Calculated properties

When CHCC/Ir(100) is calculated with rev-vdW-DF2 (remark: this method missed its lab check), the ΔEf [CH4(g)/H2(g) reference] is 3.73 eV.
When a C atom (in a molecule with no bond to the surface; bonded to 2 H, C and Zn; one of 2 alike) of intact adsorbed ZnEt2 on (101) surface of α-cristobalite SiO2 bearing 2.4 trimethylsiloxy and 2.4 OH groups per square nanometer (adsorbed at a surface density of 0.61 × 10¹⁴ per cm²) is calculated with r2SCAN ΔSCF on r2SCAN+rVV10 geometries (remark: not checked against measurements; one of several forms of this termination), the CLS of C 1s relative to C bonded to 2 H, C and Zn in diethylzinc vapour is -1.25 eV, the ΔEi for C 1s relative to C bonded to 2 H, C and Zn in gaseous ZnEt2 is -0.38 eV and the final-state (screening) part of the C 1s shift (relative to C bonded to 2 H, C and Zn in gaseous ZnEt2) is -0.87 eV.
We ran DD-PBE0 on HSE06 geometries on a C_O-Y_Hf pair in monoclinic HfO2 in P21/c (charge 0, spin 1/2, on the O site with 3 Hf at a mean 2.08 Å, about C1 symmetry, nucleus: O with 1 C at 1.47 Å and 3 Hf at 2.22 Å, 1.47 Å from the atom with the most spin) and found that its isotropic part of the ¹⁷O hyperfine tensor is -8.88 MHz, its ¹⁷O anisotropic hfi parameter (A∥ − a)/2 is -11.2 MHz, its ¹⁷O quadrupolar coupling constant CQ is -7.42 MHz and its ∫(ρ↑ − ρ↓) dV over the atom's Voronoi cell is 0.067 electrons.
We ran HSE06 on r2SCAN geometries on a Ga atom (bonded to 4 O; 2.28 Å from the defect) at an O vacancy holding one H (charge -1; as H on metal; the missing O was bonded to 2 In and 1 Ga; nearest metals In at 1.6 Å, Ga at 2.4 Å, In at 2.4 Å, Ga at 2.8 Å and Zn at 3.1 Å) in a-In–Ga–Zn–O with cation ratio In:Ga:Zn = 2:3:1 (remark: such values missed their lab check; a learned potential made the glass; metals trap two of the electrons, and in HSE06 such forms are almost never as stable as charge +1; the sign means little, as η is near 1) and found that its ⁷¹Ga C_Q is -11.5 MHz.